Computed values

RbBaF6 (Pm-3)
functional: r2SCAN
mean Bader atomic volume of rubidium: 24.6 Å^3
mean Bader atomic volume of barium: 21.7 Å^3
mean Bader atomic volume of fluorine: 14.8 Å^3